Calculated properties

formula, space group, case, theory, remark, result
InGaZnO4, P2/m, "W on In's site, with its cations ordered, on the In site with 6 O neighbours at a mean 2.19 Å, net spin 0 μB at charge +3 and 1 μB at charge +2", HISS, such values missed their lab check, "vertical photoluminescence energy for electron capture at charge +3 0.31 eV; vertical optical transition energy for electron ionization at q = +2 2.84 eV; classical (Franck-Condon) emission energy for radiative hole capture at charge +2 1.20 eV; vertical excitation energy from the VBM to the defect level, initial charge state +3 3.73 eV"
"hydroxylated wurtzite ZnO(0001), with 5.6 bridging OH per nm²", -, "O atom (bonded to Mo) of intact adsorbed MoO2Cl2, coverage 0.92 per nm²", r²SCAN ΔSCF on r²SCAN+rVV10 geometries, "its lab check passed, but had no case like this; the slab has an unscreened polarization field; partly dissociated, with a bond stretched by over 18%; the slab's own field lowers the top's lines by roughly 0.2 eV against the substrate's; a bond of the surface opens; less sure, as electrons probably drifted into a level that the hole pulls down", binding energy E_b of the oxygen 1s level with respect to the vacuum level of the surface without adsorbates (calibrated to one measured line) 534.24 eV; oxygen 1s core-electron binding energy shift (ΔCEBE) from the same level in the substrate 0.97 eV
"SiO₂(101) (α-cristobalite, 4.9 Si–CH₃ nm⁻²)", -, "surface Si atom (bonded to 3 O, and to O of the adsorbate; 2.1 Å below the adsorbate-free surface's top heavy atom) beside reacted acetylacetone (enol) (turned into C6H11O2 (with CH3 from the slab, on Si)), coverage 0.61 per nm²", PBEsol ΔSCF on r²SCAN+rVV10 geometries, "its lab check passed, but had no case like this; other products may be lower", binding energy E_b of the silicon 2p3/2 level with respect to the vacuum level of the surface without adsorbates (calibrated to one measured line) 107.33 eV; silicon 2p3/2 core-electron binding energy shift (ΔCEBE) from the same level in the substrate 0.11 eV
trigonal yttrium oxide fluoride, -, "yttrium-site lanthanum, with the pure elements as reservoirs", r²SCAN with HSE06 band edges, not checked against measurements, energy of defect formation with the Fermi level at the gap centre 0.53 eV; defect charge state q (E_F at midgap) 0.00 e